{"formula": "La2RhPt3Si4", "sg": "C222, No. 21", "case": "Sc at the La position (Sc_La), site fraction 1/6", "xc": "DFT-r2SCAN", "substitution energy E_sub [eV]": 0.92}
{"formula": "Pb6Te3Se2S", "sg": "Pmm2, No. 25", "xc": "HISS", "remark": "doubtful", "electron band mass [m_e]": 0.18}
{"formula": "RaPdO3", "sg": "P63mc, No. 186", "case": "neutral O vacancy (V_O), supercell of 30 atoms", "xc": "DFT-r2SCAN", "average outward displacement of the defect's nearest neighbors [Å]": -0.038, "maximum host-atom displacement [Å]": 0.168}
{"formula": "Y3Au2Zn", "case": "(110) film, about 13 Å thick, with Cu for the outermost Au", "xc": "DFT-PBEsol", "DOS near E_F (about ±0.2 eV) [states/eV per atom]": 0.855}
{"formula": "(100) Mn3Co2 surface", "sg": "C2/m, No. 12", "case": "t_film = 8.2 Å", "xc": "DFT (LDA)", "remark": "doubtful", "calculated E_gap [eV]": 0.00}
{"formula": "Ba5SrTiO8", "sg": "Immm, No. 71", "xc": "rigid-ion Morse (force field)", "mean atomic volume [Å^3/atom]": 20.0}
{"formula": "CaHgBr2", "sg": "R-3m", "case": "(11-20) surface, 14.5 Å film", "xc": "DFT-HSE06", "remark": "doubtful: the result may owe much to the strain of another method's geometry", "calculated E_gap [eV]": 2.50}
{"formula": "AlSiO3", "sg": "P-31m", "xc": "DFT-HSE06", "compression modulus [GPa]": 168}